crystal; theory; remark; hopping barrier along the easiest diffusion direction [eV]; surface exchange barrier [eV]
W adatom on Ta(100); RPBE; the same calculation in r2SCAN+rVV10 missed its lab check on barriers; 1.555; 2.029